Computed values

## CrRhIr2 (Ama2)
r2SCAN+SOC results
orbital moments (spins along [1 −0.12 0], Cr): 0.063 μB
orbital moments (spins along [1 −0.12 0], Rh): -0.005 μB
orbital moments (spins along [0.58 1 0], Cr): 0.061 μB
orbital moments (spins along [0.58 1 0], Rh): -0.010 μB

## tetragonal Pd1 Se1 (P4$_2$/mbc), on the r2SCAN structure
G₀W₀@HSE06 results
calculated least direct gap: 1.04 eV

## cubic Cl15 Co1 Zr6 (Im$\bar{3}$m), at 300 K
r2SCAN results
frequency below which heat is carried (50%): 27 cm-1
frequency below which heat is carried (90%): 153 cm-1

## trigonal SiO$_2$(10$\bar{1}$0) with a trigonal Sc$_2$C(10$\bar{1}$0) overlayer
r2SCAN+rVV10 results
remark: this method failed a lab check: work of separation
work of separation: 2.50 J/m²

## trigonal SiO$_2$(01$\bar{1}$1) with a tetragonal Mo$_5$Si$_3$(110) overlayer
r2SCAN+rVV10 results
remark: this method failed a lab check: work of separation
work of separation: 1.55 J/m²

## monoclinic Mn1 S3 Zn2 (Cc)
r2SCAN results
rms displacement along one axis at 0 K (Zn): 0.048 Å
rms displacement along one axis at 0 K (Mn): 0.050 Å
rms displacement along one axis at 0 K (S): 0.051 Å

## αII-VO(PO$_4$), Nd substituting for vanadium (Nd$_\text{V}$), in the growth that favours it most
r2SCAN+rVV10 with HSE06 band edges results
formation energy with Fermi level at valence band top (charge +2): 3.57 eV
formation energy with Fermi level at valence band top (charge +1): 5.07 eV
formation energy with Fermi level at valence band top (charge -1): 7.79 eV
formation energy with Fermi level at valence band top (charge -2): 9.53 eV

## Si, complex formed by a substitutional Al dopant and a substitutional B dopant (AlSi–BSi)
HSE06 results
remark: shallow levels aren't counted
lowest stable charge: -2 e

## AlPO4 (P21)
r2SCAN results
refractive indices for light polarised (at θ = 72° from z and φ = 180° from x): 1.450
refractive indices for light polarised (at θ = 18° from z and φ = 0° from x): 1.451
refractive indices for light polarised (along b): 1.452
observed: AlPO4 (rhombohedral): refractive index 1.5034 (single crystal, at 2000 nm, in the basal plane, 298 K)

## orthorhombic Ba1 F4 Ge1 O1 (Pbcm), Sb substituting for Ge (SbGe), in the growth that favours it most
r2SCAN with HSE06 band edges results
formation energy with Fermi level at valence band top (charge 0): 1.53 eV

## La3IrGa (P-1)
r2SCAN results
field gradient Vzz (Ir): -29.9 ×10²¹ V/m²
field gradient's asymmetry (Ir): 0.55
quadrupole coupling size (Ir): 589 MHz
highest NQR line (Ir): 309 MHz

## YP3O9 (C2221)
r2SCAN results
rms displacement at 298 K (O, a): 0.111 Å
rms displacement at 298 K (O, b): 0.107 Å
rms displacement at 298 K (O, c): 0.112 Å

## monoclinic F1 Ir1 Se2 (C2/m)
r2SCAN results
field gradient Vzz (Ir): -23.9 ×10²¹ V/m²
field gradient's asymmetry (Ir): 0.62
quadrupole coupling size (Ir): 471 MHz
highest NQR line (Ir): 250 MHz

## tetragonal F2 Mo1 O1 (I4/m)
r2SCAN+U results
energy of formation: -2.47 eV/atom

## rhombohedral Ba2 Ga2 Ir1 (R$\bar{3}$m), recoil-free γ-ray resonance absorption by iridium-193
r2SCAN+rVV10 results
quadrupole splitting (Ir): 1.69 mm/s
field gradient Vzz (Ir): 11.0 ×10²¹ V/m²
field gradient's asymmetry (Ir): 0.00

## CuAu-ordered Ga2AsP (P-4m2), Mn on Ga's site, in the growth that favours it most
r2SCAN with HSE06 band edges results
formation energy with Fermi level in mid gap: 0.53 eV

## Hf2ON2 (I4/mmm)
r2SCAN with HSE06 band edges results
p type limit above valence band: 1.33 eV
n type limit below conduction band: -0.22 eV

## tetragonal Cu1 La1 O1 Se1 (P4/nmm), negative charge carriers (e⁻)
HSE06+SOC results
Seebeck coefficient at 300 K (doping 1e+18 per cm³): -470 μV/K
Seebeck coefficient at 300 K (doping 1e+19 per cm³): -277 μV/K
Seebeck coefficient at 300 K (doping 1e+20 per cm³): -112 μV/K
Seebeck coefficient at 300 K (doping 1e+21 per cm³): -41 μV/K

## rhombohedral La4 O12 Ti3 (R$\bar{3}$), neutral vacant Ti site (VTi), site 6c at 0 0 0.42, Ti-rich
r2SCAN results
defect formation energy: 13.37 eV

## rhombohedral Au1 In4 Pt2 (R$\bar{3}$m)
r2SCAN results
field gradient Vzz (Pt): -18.6 ×10²¹ V/m²
field gradient's asymmetry (Pt): 0.00
field gradient Vzz (Au): -34.9 ×10²¹ V/m²
field gradient's asymmetry (Au): 0.00
quadrupole coupling size (Au): 461 MHz
highest NQR line (Au): 231 MHz

## monoclinic Ba1 Co1 N3 (C2/m), at 300 K
r2SCAN results
lattice thermal conductivity: 1.9 W/(m K)
isotopically pure lattice thermal conductivity: 1.9 W/(m K)
lattice thermal conductivity in 100 nm grains: 1.4 W/(m K)
lattice thermal diffusivity: 1.1 mm²/s
heat capacity weighted anharmonic linewidth percent of frequency: 3.3

## hexagonal O9 Sr4 Ta2 (P6$_3$/m), W substituting for Ta (WTa), in the growth that favours it most
r2SCAN with HSE06 band edges results
formation energy with Fermi level in mid gap: -0.28 eV

## trigonal Ba1 Mn1 O6 Rh1 (P312)
r2SCAN results
mean field temperature: 702 K
Curie Weiss temperature: -772 K
magnon bandwidth: 154 meV

## cubic GeTe(100)/cubic SiC$_2$N$_4$(100) interface
r2SCAN+rVV10 with HSE06 band edges results
valence offset (film less substrate): 3.31 eV
conduction offset (film less substrate): -1.99 eV

## Co$_{62}$Y$_8$Si$_6$P$_{24}$ amorphous alloy
r2SCAN results
remark: a learned potential made the glass; the density missed its lab check
mean coordination by solid-angle shells: 11.215
mean bond length by solid-angle shells: 2.553 Å

## tetragonal Fe2 Ga1 Mn1 (P4/mmm)
r2SCAN+SOC results
orbital moments (spins along c, Fe): 0.048 μB
orbital moments (spins along c, Mn): 0.011 μB
orbital moments (spins along a, Fe): 0.050 μB
orbital moments (spins along a, Mn): 0.014 μB

## YbB6 (Pm-3m), holes
HSE06+SOC results
Seebeck coefficient at 300 K (doping 1e+18 per cm³): -37 μV/K
Seebeck coefficient at 300 K (doping 1e+19 per cm³): -28 μV/K
Seebeck coefficient at 300 K (doping 1e+20 per cm³): 57 μV/K
Seebeck coefficient at 300 K (doping 1e+21 per cm³): 23 μV/K

## monoclinic Ag1 F8 Hg2 Rh1 (P2/m)
r2SCAN+rVV10 results
field gradient Vzz (Hg): 16.7 ×10²¹ V/m²
field gradient's asymmetry (Hg): 0.67
quadrupole coupling size (Hg): 156 MHz
highest NQR line (Hg): 83.5 MHz

## Sr2Ir3AuSn4 (P-4m2)
r2SCAN results
quadrupole coupling size (Au): 186 MHz
highest NQR line (Au): 93.1 MHz

## La4Co3FeO12 (P-1)
r2SCAN+U results
net moment: 0.00 μB/atom

## orthorhombic Ca1 Cu1 Se1 Te2 Y1 (Cmcm)
r2SCAN+SOC results
remark: The undoped crystal's own electrons and holes change the coefficient by 10 μV/K or more up to 10¹⁹ per cm³ at 900 K, and the second set's often at heavier doping and lower temperature too. Those values hang on the gap, and on giving electrons and holes the same relaxation time. r2SCAN usually makes a gap too narrow. HSE06 gives these bands a gap of 1.01 eV
undoped conductivity over relaxation time (a, 300 K): 2.8e-06 ×10¹⁸ per Ω m s
undoped conductivity over relaxation time (b, 300 K): 1.4e-06 ×10¹⁸ per Ω m s

## monoclinic Au1 Ca8 Ir2 (Cm), recoil-free γ-ray resonance absorption by iridium-193
r2SCAN results
quadrupole splitting (Ir): -1.62 mm/s
field gradient Vzz (Ir): -10.5 ×10²¹ V/m²
field gradient's asymmetry (Ir): 0.12